Q: What does r²SCAN give for MgNi6AsP3 (Amm2)?
A: The volume per atom is 12.1 Å3/atom.

Q: What does vdW-DF3-opt2 give for TiNi₄ (#87)?
A: The computed band gap E_g is 0.00 eV.